Task: estimate the r²SCAN, for the best-conducting or the mean polarisation result for GaHgLi2 [F-43m].
Answer: ħω_p of the lowest plasmon (most conductive polarisation or polarisation average) 2.20 eV

Task: estimate the PBEsol, for the best-conducting or the mean polarisation result for ZrPt [Cmcm] (wavelength: 633, thickness: 10) (remark: above a zero of ε1 at 3.09 eV that is too damped to count).
Answer: ħω_p of the lowest plasmon (most conductive polarisation or polarisation average) 13.48 eV

Task: estimate the r²SCAN, for the best-conducting or the mean polarisation result for MgPdSn [Pnma] (remark: above a zero of ε1 at 2.63 eV that is too damped to count).
Answer: ħω_p of the lowest plasmon (most conductive polarisation or polarisation average) 12.96 eV

Task: estimate the r²SCAN, for the best-conducting or the mean polarisation result for Mg2AuZn3 [P63/mmc].
Answer: ħω_p of the lowest plasmon (most conductive polarisation or polarisation average) 12.35 eV

Q: What does r²SCAN, for the best-conducting or the mean polarisation give for HgZn4Cl6 [P-4m2] (wavelength: 633, thickness: 10)?
A: The ħω_p of the lowest plasmon (most conductive polarisation or polarisation average) is 2.81 eV.

Task: estimate the r²SCAN+rVV10, for the best-conducting or the mean polarisation result for In2Mg2Pd [P4/mmm].
Answer: ħω_p of the lowest plasmon (most conductive polarisation or polarisation average) 11.84 eV

Task: estimate the r²SCAN, for the best-conducting or the mean polarisation result for Pd2AuBi [Fm-3m].
Answer: ħω_p of the lowest plasmon (most conductive polarisation or polarisation average) 11.29 eV

Q: What does r²SCAN, for the best-conducting or the mean polarisation give for MnP-type PdGe [Pnma]?
A: The ħω_p of the lowest plasmon (most conductive polarisation or polarisation average) is 17.84 eV.

Q: What does PBE, for the best-conducting or the mean polarisation give for Ca2MgTl3 [P4/mmm] (wavelength: 250, thickness: 10)?
A: The ħω_p of the lowest plasmon (most conductive polarisation or polarisation average) is 9.99 eV.

Task: estimate the r²SCAN, for the best-conducting or the mean polarisation result for IrLiMgSn [F-43m].
Answer: ħω_p of the lowest plasmon (most conductive polarisation or polarisation average) 3.28 eV

Task: estimate the r²SCAN, for the best-conducting or the mean polarisation result for Ac2IrTl4In4 [P4/mmm] (wavelength: 633, thickness: 10).
Answer: ħω_p of the lowest plasmon (most conductive polarisation or polarisation average) 11.21 eV

Q: What does PBEsol, for the best-conducting or the mean polarisation give for CuS [P-6m2] (wavelength: 633, thickness: 200)?
A: The ħω_p of the lowest plasmon (most conductive polarisation or polarisation average) is 1.63 eV.